Simulation summary

* a-HfO2 functionalized with OH at 6.7 groups/nm², C atom (in C9H21O3Ti; bonded to H, O and 2 C; one of 3 alike) of the adsorbed product of the step O-H* + Ti(OiPr)4 → O-Ti(OiPr)3* + iPrOH, at a coverage of 0.84/nm²: PBEsol ΔSCF on r²SCAN+rVV10 geometries (remark: its lab check passed, but had no case like this; one small patch, and a learned potential made the glass; the product may have lower forms) C 1s BE (vs. E_vac of the adsorbate-free surface, one-point calibration to experiment) 290.77 eV